DFT results

Task: estimate the PET-OMAD-S (machine-learned potential) result for Cd2AgPt3 (P4/mmm, No. 123).
Answer: elastic modulus C44 71.89 GPa, Poisson's ratio from the Hill-averaged bulk and shear moduli 0.364, isotropic aggregate V_P 3.844 km/s, polycrystalline shear wave velocity 1.776 km/s and Debye temperature from elastic constants 234.8 K

Q: What does PET-OMAD-S (machine-learned potential) give for CdGa4P4S (R3m)?
A: The elastic modulus C44 is 33.18 GPa, the Poisson's ratio from the Hill-averaged bulk and shear moduli is 0.280, the isotropic aggregate V_P is 5.372 km/s, the polycrystalline shear wave velocity is 2.969 km/s and the Debye temperature from elastic constants is 357.6 K.

Task: estimate the Stillinger-Weber (force field) result for Cd5Se4Te (R3m, No. 160).
Answer: elastic modulus C44 25.96 GPa, Poisson's ratio from the Hill-averaged bulk and shear moduli 0.268, isotropic aggregate V_P 3.876 km/s, polycrystalline shear wave velocity 2.183 km/s and Debye temperature from elastic constants 235.7 K

Task: estimate the PET-MAD-S 1.6 (machine-learned potential) result for GaAl4Sb5 (I-4, No. 82).
Answer: elastic modulus C44 34.84 GPa, Poisson's ratio from the Hill-averaged bulk and shear moduli 0.277, Vickers hardness H_V from an empirical formula 3.984 GPa, isotropic aggregate V_P 4.394 km/s, polycrystalline shear wave velocity 2.439 km/s and Debye temperature from elastic constants 261.9 K